DFT results

compound & space group & system & functional & remark & result \\
\hline
amorphous multicomponent oxide with In, Ga and Zn cations in a mole ratio of 3:1:2 & - & O atom (bonded to 4 In; 3.14 Å from the defect) at an O vacancy (charge 0; the missing O was bonded to 2 In, 1 Ga and 1 Zn; nearest metals In at 1.5 Å, In at 1.7 Å, Ga at 2.3 Å, Zn at 2.9 Å and Ga at 3.4 Å) & HSE06 on r2SCAN geometries & such values missed their lab check; a learned potential made the glass; includes a lasting rearrangement of the glass & quadrupole coupling C_Q of ¹⁷O 1.97 MHz \\
2H-MoS2 & P63/mmc & interstitial Na, with the pure elements as reservoirs & HSE06 & a lower state may be missing; not checked against measurements & formation energy with Fermi level in mid gap -0.27 eV; most stable charge with Fermi level in mid gap 1 e; formation energy with Fermi level at valence band top (charge +1) -0.99 eV \\
Ir & Fm-3m, No. 225 & F–vacancy complex, F next to 9 Ir & r²SCAN & - & shortest F-Ir distance 2.28 Å; distance of F from the nearest ideal Ir site (a vacated one) 0.65 Å \\
gas-phase dissociation Mo(NMe2)4⁻ → Mo(NMe2)3 + NMe2⁻ & - & - & ωB97M-V//ωB97X-D3(BJ) & not checked against measurements; the ion is at best metastable & dissociation energy at 0 K 2.41 eV \\
a free-standing (111) film of 5 cation layers cut from polar orthorhombic (Pca21) HfO2 & - & polar axis c, with 1 × (NH2⁻ added on the positive face and H⁺ added on the negative face) per 45 Å² cell & r2SCAN on r2SCAN+rVV10 geometries & not checked against measurements & surface energy (mean of both faces, relative to the crystal and free NH3 at 0 K) 1.15 J/m2; energy relative to the bulk monoclinic (P21/c) phase and free NH3 at 0 K 382.9 meV per cation; energy of the crystal that it was cut from relative to the bulk monoclinic (P21/c) phase 61.7 meV per cation; energy change from the bare film (per pair of charges put on the faces, taking up NH3, negative if favorable) -1.996 eV \\
gaseous GeFBr2 & - & name: dibromofluorogermyl radical & CCSD(T)//ωB97X-D3(BJ) & not checked against measurements & vertical ionization energy 9.54 eV; adiabatic ionization energy 8.49 eV; vertical electron affinity 3.04 eV; adiabatic electron affinity 3.85 eV; anion vertical detachment energy 4.44 eV \\
polar orthorhombic (Pca21) HfO2 with Ce on 9.38% of the cation sites & - & stress-free, one quasi-random Hf29Ce3O64 cell, uniform polarization reversal with oxygen crossing the cation planes, through Pbcm & r2SCAN+rVV10 & this method missed its lab check; real films switch at far lower fields & intrinsic coercive field from the path's steepest slope (forward) 16.8 MV/cm; intrinsic coercive field from the path's steepest slope (backward) 16.7 MV/cm \\
two-atom system of uncharged Mg and Pt in free space & - & lowest electronic state found, relative to the separate atoms & scalar-relativistic Hartree-Fock & not checked against measurements & interaction energy (0.6 Å apart) 764.0 eV; interaction energy (0.7 Å apart) 451.6 eV; interaction energy (0.8 Å apart) 278.0 eV \\